First-principles data

Within DD-PBE0, a single N-for-O substitution in an amorphous oxide with cation composition In:Ga:Zn = 3:1:1 (O site, d(In–O) = 2.03, 2.06, 2.09 Å in the defect-free cell) (remark: a learned potential made the glass; not checked against measurements, and a related check on crystals missed; one site in one model) is found to have a reaction energy ΔE for V_O (charge 0) + ½N2 → filled site (charge -1) with EF at the conduction band minimum (negative if favourable) of 1.19 eV and a reaction energy ΔE for V_O (charge +2) + ½N2 → filled site (charge -1) with EF at the conduction band minimum (negative if favourable) of 0.75 eV. gaseous CH3CH2OSiH2OSiH2OH was studied in ωB97X-D3(BJ), where its dipole moment μ equals 2.67 D. Within rev-vdW-DF2//r²SCAN+rVV10, an inhibitor layer of imidazole (bound by imidazole + OH* → C3H3N2* + H2O) on a-HfO2 with a surface OH coverage of 6.7 per nm² (cell footprint 1.19 nm²) (remark: r2SCAN+rVV10 missed its lab check on layers' densities and losses; one patch of a glass that a learned potential made) is found to have a reaction energy per added molecule from 0 to 0.8 per nm² of 0.12 eV, a reaction energy per added molecule from 0.8 to 1.7 per nm² of 0.49 eV and a reaction energy per added molecule from 1.7 to 2.5 per nm² of 0.02 eV. gadolinium substituting for aluminum at the 180-degree domain wall on (11-20) in wurtzite AlN (armchair IDB, q = 0, 107 Å² of boundary per defect) was studied in HSE06 on r²SCAN+rVV10 geometries (remark: not checked against measurements), where its trapping energy of the defect at the domain wall, positive if attractive equals 0.035 eV and its absolute difference in defect energy between the two domains equals 0.000 eV. Within LAK on r²SCAN geometries, an O atom (bonded to 1 In, 1 Ga and 1 Zn; 3.13 Å from the defect) at an O vacancy (charge +2; the missing O was bonded to 2 In and 2 Ga; nearest metals Ga at 2.2 Å, In at 2.3 Å, Ga at 2.3 Å, In at 2.7 Å and Zn at 3.0 Å) in a-InGaZnO4 (remark: such values missed their lab check; a learned potential made the glass; includes a lasting rearrangement of the glass) is found to have a ¹⁷O QCC (C_Q) of 3.73 MHz. Within ωB97M(2)//PBE0-D3(BJ), the gas-phase reaction Cu(guan)2 → Cu(guan) + guan (guan: N,N'-diisopropyl-2-dimethylamidoguanidinato) (remark: not checked against measurements) is found to have a bond-breaking enthalpy at 298 K of 271.3 kJ mol⁻¹. Within r²SCAN on HSE06 geometries, iron on the gallium site (FeGa) in beta-gallium sesquioxide in C2/m (charge +1, spin 2, on the Ga site with 6 O at a mean 2.00 Å, about C1 symmetry, nucleus: O with 1 Fe at 1.87 Å and 2 Ga at 1.88 Å, 1.87 Å from the atom with the most spin) (remark: the ground state is unsure) is found to have a ¹⁷O quadrupole coupling constant of 6.33 MHz and a spin density integrated over the atom's Voronoi cell of 0.076 electrons. an intermediate in the gas-phase ligand metathesis TaCl5 + BH3 → TaHCl4 + BH2Cl (spin multiplicity 1, containing both the breaking and the forming bonds) was studied in ωB97M-V//ωB97X-D3(BJ) (remark: not checked against measurements), where its ΔH(298 K) relative to separated reactants equals -72.0 kJ mol⁻¹. Within rev-vdW-DF2, the reaction SiBrI2* → SiI2* + Br* on Si-terminated tetragonal MoSi2(112) (remark: this method missed its lab check; the surface itself rearranges) is found to have a reaction barrier measured from the adsorbed reactant of 0.46 eV. Ti-segregated Mo(001)/TiN(001) coincidence interface (solute coverage 1 atom per 0.79 nm², 8:9 coincidence cell, 45° rotation, TiN strained -0.7% and -0.7%) was studied in r2SCAN (remark: not checked against measurements; an idealized interface, with no sites tried inside the TiN), where its minimum segregation energy over all sites, relative to a substitutional site in bulk Mo (negative if bound) equals -0.25 eV. Within harmonic transition-state theory on rev-vdW-DF2, the reaction SiH3SiHSiH3* → SiH3SiH* + SiH3* on Si-terminated CoSi2(111) (remark: this method missed its lab check on barriers; the saddle has no imaginary mode on a rigid slab) is found to have a lg(k_rev/s⁻¹) at 300 °C, site-normalised, unit coverages of 8.5. An N atom (in C4H12HfN2; bonded to 2 C and Hf; one of 2 alike) of the adsorbed product of the step N-H* + N-Hf(NMe2)3* → (N)2Hf(NMe2)2* + HNMe2 (earlier: Hf(NMe2)4 binds at N-H and loses NMe2 as HNMe2) on β-Si3N4 (0001) facet functionalized with NH2 at 6.0/nm² and NH at 6.0/nm² (surface coverage 0.67 nm⁻²) was studied in HSE06 ΔSCF on r²SCAN+rVV10 geometries (remark: its lab check passed, but had no case like this; the product may have lower forms), where its N 1s XPS peak position on a binding-energy scale zeroed at the adsorbate-free surface's vacuum level and calibrated with one measured line equals 401.65 eV and its XPS chemical shift of N 1s from the substrate component equals 1.21 eV. diffusion of the Al self-interstitial along the Σ5 (210)[001] symmetric tilt grain boundary in CsCl-type RuAl was studied in PBEsol (remark: not checked against measurements; the defect's lowest form includes an antisite, and might come apart), where its E_segr vs the same defect in bulk RuAl (<0 = bound) equals -3.79 eV. electron-impact cracking of SI2 gas to SI⁺ + I + 2e⁻ was studied in PBE0-D3(BJ)//ωB97X-D3(BJ) (remark: not checked against measurements), where its thermochemical onset at 0 K equals 10.58 eV. Within a mean-field microkinetic model on optB88-vdW//rev-vdW-DF2 (worse than guessing on published processes), thermal ALD of RhSi on Si-terminated MnP-type RhSi(011) (axes b < a < c) from [RhCl(PF3)2]2, then SiH3CH3 (doses: 10 Pa for 2 s then 100 Pa for 10 s, with 5 s purges) (remark: this model missed its lab check; growth from the precursor alone may be false; some by-products' volatility is assumed; saturation is unsure, as dense layers rebuild the surface; unlimited, CVD-like growth from an endless supply of gas, with solid C favoured; the amount may depend on the film's assumed reach) is found to have a net number of Rh atoms deposited per unit area per cycle at 400 °C of 34 atoms/nm² and a net number of Si atoms deposited per unit area per cycle at 400 °C of 45 atoms/nm². ZnO (wurtzite), Sr content 4.17% of cation sites (zero stress, one Zn46Sr2O48 SQS supercell, best unconstrained minimum-energy path found for switching 48 f.u.) was studied in r²SCAN+rVV10, where its transition-state cell volume normalised by the number of cation sites equals 24.42 Å3, its c/a ratio at the transition state equals 1.599 and its calculated band gap (at the transition state) equals 1.32 eV. The reaction Si-F + H2O → Si-OH + HF of one molecule with one Si-F bond in fluorosilicate glass (SiOF) with 7% F (modelled as Si36F8O68) (at one 1.59 Å bond picked for a low transition state, with the attacked Si bonded to 1 F and 3 O, and the leaving F to 1 Si) was studied in rev-vdW-DF2 on r²SCAN+rVV10 geometries (remark: the same calculation in r2SCAN+rVV10 missed its lab check on reaction energies; the glass is a bond-switching model), where its energy of reaction (referenced to the free gas and pristine glass, with the byproduct desorbed to the gas phase, negative when favorable) equals 0.26 eV. Within r2SCAN, an O atom (bonded to 1 In, 1 Ga and 1 Zn; to 1 In, 2 Ga and 1 Zn without the defect; 3.87 Å from the defect) at an O vacancy (charge +2; the missing O was bonded to 1 In, 1 Ga and 1 Zn; nearest metals In at 2.2 Å, Ga at 2.5 Å, Zn at 2.7 Å, Zn at 3.0 Å and Ga at 3.8 Å) in amorphous 1:3:2 indium-gallium-zinc oxide (remark: such values missed their lab check; a learned potential made the glass; includes a lasting rearrangement of the glass) is found to have a ¹⁷O QCC (C_Q) of 2.83 MHz and an EFG tensor asymmetry of 0.72. the gas-phase dissociative ionization e⁻ + NiF(OH) → NiF⁺ + OH + 2 e⁻ was studied in r²SCAN-D4//ωB97X-D3(BJ) (remark: not checked against measurements), where its thermochemical onset at 0 K equals 13.51 eV. chlorine substituting for oxygen in amorphous In2O3 (at an O site with original In–O bond lengths of 2.10, 2.18, 2.21 and 2.22 Å) was studied in HSE06 (remark: a learned potential made the glass; not checked against measurements; one site in one model), where its reaction energy ΔE for V_O (charge +2) + ½Cl2 → filled site (charge +1) with EF at the conduction band minimum (negative if favourable) equals -0.62 eV. Within PBEsol ΔSCF on r²SCAN+rVV10 geometries, an N atom (bonded to H and 2 Si, and to W of the surface) of intact adsorbed SiMe3(NHSiMe3) on pristine tungsten (110) substrate (surface coverage 0.88 nm⁻²) (remark: its lab check passed, but had no case like this; at best metastable, as a reacted form is lower) is found to have a binding energy of the N 1s photoemission line (zero at the Fermi level, calibrated using one measured line) of 398.55 eV. Mo(NtBu)2(NMe2)2 adsorbed on bare RuO2(110) (coverage 0.85 per nm², intact) was studied in r²SCAN+rVV10 (remark: partly dissociated, with a bond stretched by over 18%; the slab's magnetism is unchecked; the slab's magnetism is probably much exaggerated; at best metastable, as a reacted form is lower in r2SCAN+rVV10), where its E_def(surface) equals 1.91 eV, its adsorbate preparation energy equals 4.22 eV, its ΔE_int of the deformed adsorbate and slab equals -9.37 eV and its nonlocal correlation contribution to the adsorption energy (dispersion) equals -1.61 eV. The vacancy–carbon complex (VO–CO) in alpha-aluminum(III) oxide (charge -1, spin 1/2, about C1 symmetry, nucleus: Al with 4 O at 1.82 to 2.04 Å and 1 C at 1.88 Å, 3.63 Å from the atom with the most spin) was studied in DD-PBE0 on HSE06 geometries, where its ²⁷Al nuclear quadrupole coupling constant (NQCC) equals -18.1 MHz and its spin density integrated over the atom's Voronoi cell equals 0.028 electrons. Complex of one Si atom on an V site and one V vacancy in vanadium disilicide (VSi2) in P6222 was studied in r2SCAN (remark: not checked against measurements; a lower path may exist; uses lower magnetic states in which it wasn't relaxed), where its pressure derivative of the migration enthalpy, ∂Hm/∂p, for hops along c equals 13.7 Å3, its effective attempt frequency from the Vineyard formula, c direction equals 32 THz and its magnitude of the imaginary frequency at the saddle point along c equals 3.3 THz.